Q: What does r²SCAN+rVV10 give for the reaction O-Cu(hfac)* + HCOOH → O-Cu(O2CH)* + Hhfac (co-reactant's ligand exchange; following O-H* + Cu(hfac)2 → O-Cu(hfac)* + Hhfac; the grafted Cu is bonded to one O of the surface) on hydroxylated α-cristobalite SiO2(101) with 4.9 single silanols per nm² (slab model with a 1.63 nm² lateral cell)?
A: The ZPE correction to the adsorption energy of the unreacted adsorbed state is 0.01 eV and the zero-point vibrational energy (ZPVE) correction to the reaction energy between separated reactants and separated products is 0.00 eV.

Q: What does r²SCAN+rVV10 give for the reaction Si-H* + VO(OiPr)3 → Si-VO(OiPr)2* + iPrOH (ligand exchange on a hydrogen-ended surface) on H-terminated Si(100)-(2×1) with one H per dimer atom (slab model with a 1.18 nm² lateral cell)?
A: The ZPE correction to the adsorption energy of the unreacted adsorbed state is 0.00 eV and the zero-point vibrational energy (ZPVE) correction to the reaction energy between separated reactants and separated products is 0.09 eV.

Q: What does r²SCAN+rVV10 give for the reaction Cl(g) + H* → HCl(g) (abstraction by a radical) at a surface Ge atom on Ge(001)-2x1:H (slab model with a 2.56 nm² lateral cell) (remark: an electron probably moves on adsorption; other bonds change too; the surface has already gained unpaired spins)?
A: The ZPE correction to the adsorption energy of the unreacted adsorbed state is 0.03 eV.

Task: estimate the r²SCAN+rVV10 result for the reaction O-H* + Ir(acac)3 → O-Ir(acac)2* + Hacac (first ligand exchange) on hydroxyl-covered α-Al2O3(0001) surface bearing 15.3 bridging OH groups nm⁻² (slab model with a 1.37 nm² lateral cell) (remark: a bond of the adsorbed molecule has already changed; a structure isn't fully relaxed).
Answer: ZPE correction to the adsorption energy of the unreacted adsorbed state -0.03 eV

Task: estimate the r²SCAN+rVV10 result for the etch step ClF3(g) → ClF2 (on 1 O) + F (on 1 Ge) (ClF3 breaking its Cl-F bond) on GeO2(110) (rutile, P4_2/mnm, clean surface) (simulation box with 1.07 nm² in-plane area) (remark: sensitive to the slab's thickness).
Answer: zero-point energy correction to the adsorption energy prior to reaction 0.04 eV and zero-point energy difference, product minus isolated reactants 0.04 eV

Q: What does r²SCAN+rVV10 give for the etch step Br2(g) → Br and Br, at the surface (Br2 breaking its Br-Br bond) on bare hexagonal La2O3(0001) (1.20 nm² cell)?
A: The zero-point energy correction to the adsorption energy prior to reaction is 0.02 eV and the zero-point energy difference, product minus isolated reactants is 0.03 eV.

Task: estimate the r²SCAN+rVV10 result for the ligand transfer F* + Al(CH3)3 → CH3* + AlF(CH3)2, which hands CH3 to the added Zn atom (originally bonded to 5 F) on ZnF2(110) with one added ZnF2 unit (periodic surface cell, 1.65 nm² in area).
Answer: ZPE correction to the adsorption energy before reaction 0.02 eV

Q: What does r²SCAN+rVV10 give for the reaction O-H* + Ta(NMe2)5 → O-Ta(NMe2)4* + HNMe2 (first ligand exchange) on hydroxylated anatase TiO2(001), with 4.7 terminal OH per nm² (1.28 nm² cell) (remark: charge probably enters the slab's conduction band, so it's sensitive to the k-mesh and method)?
A: The ZPE correction to the adsorption energy of the unreacted adsorbed state is 0.02 eV.

Task: estimate the r²SCAN+rVV10 result for the etch step *InF + F2(g) → *InF-F + F (on 1 P), where F is shared with In (F2 splitting its F-F bond; once the site has reacted with 1 F2) on clean InP(110) surface (periodic surface cell, 1.47 nm² in area).
Answer: ZPE correction to the adsorption energy before reaction 0.02 eV and difference in zero-point vibrational energy between the product and the separated reactants 0.04 eV

Task: estimate the r²SCAN+rVV10 result for the reaction O-H* + SiH2(NEt2)2 → O-SiH2(NEt2)* + HNEt2 (first ligand exchange) on hydroxylated ZrO2(-111) (monoclinic) with 2.3 terminal OH, 2.3 bridging OH and 2.3 H2O per square nanometre (slab model with a 1.33 nm² lateral cell).
Answer: ZPE correction to the adsorption energy of the unreacted adsorbed state 0.01 eV and zero-point vibrational energy (ZPVE) correction to the reaction energy between separated reactants and separated products 0.02 eV

Q: What does r²SCAN+rVV10 give for the reaction O-H* + BCl3 → O-BCl2* + HCl (first ligand exchange) on hydroxylated wurtzite ZnO(0001) bearing 5.6 bridging OH groups per nm² (simulation box cross-sectional area: 1.08 nm2) (remark: includes a rearrangement of the surface; other bonds change too; the polar slab has an unscreened field)?
A: The ZPE correction to the pre-reaction adsorption energy is 0.07 eV.

Q: What does r²SCAN+rVV10 give for the reaction AsH2C(CH3)3(g) → AsH2* + C(CH3)3* (dissociative adsorption; AsH2 goes to the As atom and C(CH3)3 to the Al atom) at two bonded surface atoms (bare Al and bare As) on unpassivated clean AlAs(110) surface (slab model with a 1.36 nm² lateral cell)?
A: The ZPE correction to the adsorption energy of the unreacted adsorbed state is 0.03 eV and the zero-point vibrational contribution to the energy of reaction, with the separated reactants as the zero of energy and the product as the final state is -0.01 eV.

Q: What does r²SCAN+rVV10 give for the reaction N-H* + SbCl3 → N-SbCl2* + HCl (first ligand exchange) on β-Si3N4(0001) with 6.0 surface NH2 and 6.0 surface NH species per square nanometre (slab model with a 1.50 nm² lateral cell)?
A: The ZPE correction to the adsorption energy of the unreacted adsorbed state is 0.02 eV and the zero-point vibrational energy (ZPVE) correction to the reaction energy between separated reactants and separated products is -0.13 eV.

Task: estimate the r²SCAN+rVV10 result for the reaction N-H* + Zr(NMe2)4 → N-Zr(NMe2)3* + HNMe2 (first ligand exchange) on TiN(111) with a full monolayer of NH in the next-layer N positions (slab model with a 0.93 nm² lateral cell).
Answer: ZPE correction to the adsorption energy of the unreacted adsorbed state 0.02 eV and zero-point vibrational energy (ZPVE) correction to the reaction energy between separated reactants and separated products 0.02 eV

Q: What does r²SCAN+rVV10 give for the reaction Mg(C5H5)2(g) + H* → MgC5H5* + C5H6(g) (exchange with a surface group; the molecule's C atom bonds to the surface group's H atom, and the rest of the molecule stays on the surface) at a surface N atom on H/AlN(000-1) (75% H coverage of the top-layer atoms, lateral cell area 1.00 nm²)?
A: The ZPE correction to the adsorption energy of the unreacted adsorbed state is -0.02 eV.

Q: What does r²SCAN+rVV10 give for the etch step (*Ge)2(*GeH)GeI + I(g) → (*Ge)2GeI2 + *GeH• (I• breaking the Ge-Ge dimer bond) on Ge(100)-(2×1):H with one H on each dimer atom (periodic surface cell, 1.28 nm² in area) (remark: the radical is already chemically bound; without the halogen atom's spin-orbit coupling)?
A: The ZPE correction to the adsorption energy before reaction is 0 eV.